DFT results

Hf/Au(111) (single adatom)
functional: r2SCAN+rVV10
hcp versus fcc hollow energy difference, hcp minus fcc: -0.036 eV